Computed values

Formula  System  Functional  Remark  Result
gaseous HfF4(thf)⁻  doublet, anion of: tetrafluoro(tetrahydrofuran)hafnium  ωB97X-D3(BJ)  the ion is at best metastable  min. Hf-F distance (centre to ligand) 1.978 Å; longest centre–ligand distance r_max(Hf–F) 1.993 Å; d(Hf–O) 2.553 Å; minimum F-Hf-F angle 88 degrees; θ_max(F–Hf–F) 168 degrees; minimum F-Hf-O angle 79 degrees
gaseous HfF4(NH3)⁺  doublet, in loosely held pieces, cation of: amminetetrafluorohafnium  ωB97X-D3(BJ)  -  closest Hf-F distance 1.883 Å; d(Hf–N) 4.579 Å